C on O's site with added H near the interface of amorphous Al2O3 on amorphous In3GaZn2O8, 2.3 Å into the amorphous In3GaZn2O8 from interface 1 by r2SCAN (remark: one site in one model; one charge is only metastable; the glass itself may hold the carrier; includes a wider rearrangement of the stack; its depth differs with its charge; the same calculation in HSE06 missed its lab check) → thermodynamic charge-state transition energy (+1/0) measured from the valence band top of amorphous In$_3$GaZn$_2$O$_8$ 1.67 eV
Zn on Hf's site near the interface of amorphous HfO2 on amorphous In3GaZn2O8, 1.7 Å into the amorphous HfO2 from interface 2, at a site bonded to 6 O by TASK (remark: one site in one model; involves a charge at which the stack's own anions bond to each other; not converged with the cell's size; the same calculation in HSE06 missed its lab check) → thermodynamic charge-state transition energy (+2/0) measured from the valence band top of amorphous In$_3$GaZn$_2$O$_8$ 0.27 eV, thermodynamic charge-state transition energy (0/-2) measured from the valence band top of amorphous In$_3$GaZn$_2$O$_8$ 0.49 eV